cubic Pt2Si in Fm-3m, cubic by HSE06 => lowest optical phonon at the zone centre (negative if imaginary) 165.2 cm⁻¹